Crystal, Functional, Remark, Work of separation [J/m²]
cubic titanium nitride (100) on top of β-ThCl₄(001), r2SCAN+rVV10, this method failed a lab check: work of separation, 0.689